* monoclinic hafnium oxide, interstitial carbon, charge -1, spin 1/2, about C1 symmetry, nucleus: O with 4 Hf at 2.15 to 2.27 Å, 2.68 Å from the atom with the most spin: r²SCAN on HSE06 geometries (remark: this charge is never the stable one) quadrupolar coupling constant χ of oxygen-17 0.84 MHz, site spin magnetisation (Voronoi-cell integration) 0.050 electrons
* low quartz (silica), carbon at the oxygen position paired with germanium at the silicon position, charge 0, spin 1, about C1 symmetry, nucleus: O with 2 Si at 1.61 to 1.62 Å, 2.75 Å from the atom with the most spin: r²SCAN on HSE06 geometries quadrupolar coupling constant χ of oxygen-17 -4.85 MHz, site spin magnetisation (Voronoi-cell integration) 0.035 electrons